Simulation summary

Crystal	Case	Functional	Remark	Result
aqueous cleavage of the Ga-O bond of Ga(OH)2(H2O)-OIn(OH)2(H2O) (a cluster model of an oxide of In, Ga, Zn or Sn, such as IGZO or ITO) by F⁻	3 additional explicit waters, etchant concentration 1 mol/L, via initial coordination of the entering group to the metal	ωB97M-V/C-PCM//B3LYP-D4	this method missed its lab check; includes the metal's uptake of water; the metal may hold too few waters; forms with a further bridge, which can be much lower, were left out	ΔG of the reactant complex vs. separated reactants (25 °C) -47.1 kJ mol⁻¹; activation free energy from the separated reactants to the first transition state (Ga–F bond formation) at 25 °C -20.3 kJ mol⁻¹; free energy at 25 °C of the intermediate with the bond unbroken and a new non-aqua ligand on the metal centre, relative to the isolated reactants -52.8 kJ mol⁻¹; ΔG‡(TS2) with respect to the separated reactants for Ga–O bond scission at 25 °C -34.4 kJ mol⁻¹; ΔG of the product complex vs. separated reactants (25 °C) -41.9 kJ mol⁻¹
clean Ru(0001)	reaction [C6H17N2Si]* + RuCp2 → C5H5* + [C6H17N2Si]Ru(C5H5)* (RuCp2 = bis(cyclopentadienyl)ruthenium) at a full inhibitor layer of bis(dimethylamino)dimethylsilane (bound by SiMe2(NMe2)2 → SiC6H17N2* + ½ H2; 1.9 per nm²), less one molecule per cell,, surface cell area 1.57 nm²	r2SCAN+rVV10	not checked against measurements; from a constrained structure, not a true saddle	apparent activation energy relative to the separated reactants 0.49 eV; activation barrier from the adsorbed state 1.53 eV